Q: What does r2SCAN+U give for MnAl$_2$O$_4$ spinel (Fd$\bar{3}$m) (temperature: 300)?
A: The share of the heat-carrying phonons' scattering that is by four-phonon collisions at 300 K by the Boltzmann equation in r2SCAN+U is 2.8 % and the free path beyond which half of the heat is carried at 300 K by the Boltzmann equation in r2SCAN+U is 57.2 nm.

Q: What does r2SCAN+U give for Ba$_3$Cu$_{26}$O$_{16}$ (C222) (temperature: 300)?
A: The share of the heat-carrying phonons' scattering that is by four-phonon collisions at 300 K by the Boltzmann equation in r2SCAN+U is 21.7 % and the free path beyond which half of the heat is carried at 300 K by the Boltzmann equation in r2SCAN+U is 8.5 nm.

Q: What does r2SCAN+U give for MgNiO$_2$ (P4/mmm) (temperature: 300)?
A: The share of the heat-carrying phonons' scattering that is by four-phonon collisions at 300 K by the Boltzmann equation in r2SCAN+U is 7.4 % and the free path beyond which half of the heat is carried at 300 K by the Boltzmann equation in r2SCAN+U is 283.2 nm.

Q: What does r2SCAN+U give for CuPdO$_2$ (I4$_1$22) (temperature: 300)?
A: The share of the heat-carrying phonons' scattering that is by four-phonon collisions at 300 K by the Boltzmann equation in r2SCAN+U is 10.0 %, the free path beyond which half of the heat is carried at 300 K by the Boltzmann equation in r2SCAN+U is 192.2 nm and the rise in the lattice thermal conductivity in r2SCAN+U at 300 K with one isotope of each element is 6.4 %.